Computed values

PBEsol (partly with r2SCAN force constants) + T-matrix and Boltzmann transport run on 4H-silicon carbide, Hf on the C site, 4H crystal, +2 charged defect, Hf relaxes away from the C h-site, interstitial-like with an adjacent vacancy, no scattering by free electrons or holes, direction-averaged (remark: the same calculation in r2SCAN missed its lab check on dopants that give free carriers; the defect's scattering is probably a little low; from a small supercell, whose images affect the defect strongly) finished: k_L (300 K, defect conc. 1e17 cm⁻³) = 417 W/m-K, 300 K lattice thermal conductivity at a defect density of 1E18 cm-3 = 364 W/m-K, lattice thermal conductivity κ_l (300 K, 1e19 defects/cm³) = 230 W/m-K, k_ph (300 K, defect conc. 1e20 cm⁻³) = 88.1 W/m-K